Computed values

When an O atom (bonded to 1 In and 2 Zn; 3.04 Å from the defect) at an O vacancy (charge +2; the missing O was bonded to 1 Ga and 3 Zn; nearest metals Zn at 2.2 Å, Zn at 2.4 Å, Ga at 2.7 Å, Zn at 2.9 Å and In at 3.5 Å) in amorphous multicomponent oxide with In, Ga and Zn cations in a mole ratio of 1:2:1 is calculated with r2SCAN meta-GGA (remark: such values missed their lab check; a learned potential made the glass), the ¹⁷O QCC (C_Q) is 4.30 MHz and the η_Q is 0.19. We ran LAK on r2SCAN geometries on an O atom (bonded to 1 In, 1 Ga and 1 Zn; 3.31 Å from the defect) at an O vacancy holding one H (charge +1; as H on metal; the missing O was bonded to 1 Ga and 2 Zn; nearest metals Zn at 1.7 Å, Zn at 1.8 Å, Ga at 2.6 Å, Zn at 3.1 Å and Ga at 3.2 Å) in amorphous multicomponent oxide with In, Ga and Zn cations in a mole ratio of 1:1:2 (remark: such values missed their lab check; a learned potential made the glass) and found that its ¹⁷O QCC (C_Q) is 5.65 MHz. We ran HSE06 on r2SCAN geometries on an O atom (bonded to 1 In and 2 Zn; 3.10 Å from the defect) at an O vacancy (charge +2; the missing O was bonded to 1 In, 2 Ga and 1 Zn; nearest metals In at 2.4 Å, Ga at 2.5 Å, Zn at 2.5 Å, Ga at 2.7 Å and Ga at 3.3 Å) in amorphous InGaZnO4 of low density (5.53 g/cm³) (remark: such values missed their lab check; a learned potential made the glass) and found that its ¹⁷O QCC (C_Q) is 5.94 MHz. We ran HSE06 on r2SCAN geometries on an O atom (bonded to 3 In and 1 Ga; 3.19 Å from the defect) at an O vacancy (charge 0; the missing O was bonded to 1 In and 3 Ga; nearest metals In at 1.5 Å, Ga at 1.6 Å, Ga at 2.7 Å, Ga at 2.7 Å and Ga at 3.1 Å) in amorphous In-Ga oxide (In:Ga = 1:1) (remark: such values missed their lab check; a learned potential made the glass; includes a lasting rearrangement of the glass) and found that its ¹⁷O QCC (C_Q) is 3.72 MHz. We ran r2SCAN meta-GGA on an O atom (bonded to 1 Ga and 3 Zn; 3.96 Å from the defect) at an O vacancy holding two H (charge +2; as one H on metal and a hydroxyl; the missing O was bonded to 1 In, 1 Ga and 1 Zn; nearest metals Ga at 2.1 Å, Zn at 2.5 Å, In at 2.7 Å, Zn at 3.3 Å and Ga at 3.5 Å) in amorphous multicomponent oxide with In, Ga and Zn cations in a mole ratio of 1:3:6 (remark: such values missed their lab check; a learned potential made the glass) and found that its ¹⁷O QCC (C_Q) is -1.35 MHz and its η_Q is 0.71. We ran HSE06 on r2SCAN geometries on an O atom (bonded to 2 In and 1 Ga; 3.14 Å from the defect) at an O vacancy (charge 0; the missing O was bonded to 3 In and 1 Zn; nearest metals In at 1.7 Å, In at 2.1 Å, Zn at 2.4 Å, In at 2.7 Å and Zn at 3.1 Å) in amorphous In-Ga-Zn oxide (In:Ga:Zn = 4:2:3) (remark: such values missed their lab check; a learned potential made the glass; it may ionize in a larger cell) and found that its ¹⁷O QCC (C_Q) is 4.52 MHz. When an O atom (bonded to 4 In at 2.15 to 2.23 Å) in amorphous In2O3 (defect-free, quenched sample 4) is calculated with r2SCAN with semicore states (remark: such values missed their lab check; a learned potential made the glass), the ¹⁷O QCC (C_Q) is -2.76 MHz. We ran r2SCAN meta-GGA on an O atom (of a hydroxyl; neighbours Ga at 1.88 Å (which has 4 O), Zn at 2.07 Å (5 O), Zn at 2.27 Å (5 O); H at 1.001 Å; 1.0 Å from the defect) at interstitial H (charge +1; as a hydroxyl; nearest metals Ga at 2.2 Å, Zn at 2.4 Å, Zn at 2.5 Å, Zn at 2.6 Å and Ga at 2.7 Å) in non-crystalline Ga-Zn oxide of metal composition Ga:Zn = 1:1 (remark: such values missed their lab check; a learned potential made the glass; the sign means little, as η is near 1) and found that its ¹⁷O QCC (C_Q) is 4.98 MHz and its η_Q is 0.79.